Calculated properties

## Si: the Si(001) surface with 1 C, 2 F and 1 H added, and 1 Si removed, structure f2ffee
PBEsol results
total energy change from the initial state: -6.93 eV